First-principles data

1. amorphous InGaZnO4 film surface with an areal OH density of 6.9/nm², reaction Mo(CO)6 → Mo(CO)5* + CO, 10 Pa gas pressure, 1.16 nm² cell: transition-state theory on r2SCAN+rVV10 (remark: this method missed its lab check on sticking probabilities; one patch of a glass that a learned potential made; the slab has a lower form) Arrhenius activation energy of the reaction from the adsorbed state (250 °C) 1.04 eV, log10 of the prefactor of the reaction from the adsorbed state in s⁻¹ (250 °C) 12.9, log10 of the rate constant of the reaction from the adsorbed state in s⁻¹ (250 °C) 2.9, log10 of the reverse rate constant in s⁻¹ (250 °C) 7.4, log10 of the reaction probability per collision (250 °C) -7.9
2. unpassivated silicon (100) in the p(2×2) tilted-dimer structure, B atom (bonded to 3 H, and to 2 Si of the surface) of intact adsorbed BH3, adsorption density 0.85 nm⁻²: HSE06 ΔSCF on r2SCAN+rVV10 geometries (remark: not checked against measurements; partly dissociated, with a bond stretched by over 18%) core-level B 1s binding-energy shift (relative to B bonded to 3 H in gaseous BH3) -4.32 eV
3. dried amorphous SiO2 surface with strained, exposed Si and a free OH density of 1.4 nm⁻², Hf atom (bonded to 4 Cl, and to O of the surface) of intact adsorbed HfCl4, adsorption density 0.69 nm⁻²: PBEsol ΔSCF on r2SCAN+rVV10 geometries (remark: not checked against measurements; one small patch, and a learned potential made the glass; the surface is metastable, as it has a lower form; at best metastable, as a reacted form is lower; less sure for a transition metal in a compound) core-level Hf 4f7/2 binding-energy shift (relative to Hf bonded to 4 Cl in gaseous HfCl4) -0.86 eV
4. the reaction CCHCCHO* → CCHO* + CHC* on Mo(321): optB88-vdW//rev-vdW-DF2 (remark: not checked against measurements) reaction energy (each species adsorbed separately) -0.60 eV
5. o-HfO2 (space group Pca21), point defect Si_{Hf}, most favourable atomic arrangement for each defect charge: r²SCAN (remark: not checked against measurements) transition level above valence band (0/-1) 4.10 eV, pressure coefficient of the transition level's height above the valence band (0/-1) 37 meV/GPa, pressure coefficient of the transition level's depth below the conduction band (0/-1) -26 meV/GPa
6. isolated W adatom on Ru(10-10): RPBE (remark: the same calculation in r2SCAN+rVV10 missed its lab check on metal adatoms; the program warned about an electronic state; the slab's magnetism may be an artefact) adsorption energy from the free atom (negative if bound) -6.444 eV
7. 3C-SiC (space group F-43m), point defect As_{i}, charge state +5: PBEsol (partly with r2SCAN force constants) + T-matrix (remark: not checked against measurements; the defect's scattering is probably a little low; a weak resonance can come from the cell's size) resonant phonon-scattering frequency 4.9 THz